Computed values

crystal & system & functional & remark & solution energy (taking up bixbyite In2O3 and giving off monoclinic HfO2) [eV per In] & vacuum-level step change ΔΔE_vac (doped minus undoped, dopant side minus opposite side) [eV] \\
\hline
a free-standing (101) film of 6 cation layers cut from tetragonal (P42/nmc) HfO2 & indexed on a 3.6 × 3.6 × 5.2 Å cell, bare, doped with 2 In for Hf and 1 O vacancy per 45 Å² cell, dopants in the outermost cation layer & r²SCAN on r²SCAN+rVV10 geometries & not checked against measurements; includes the doped film's leaving its phase & -0.632 & 2.05 \\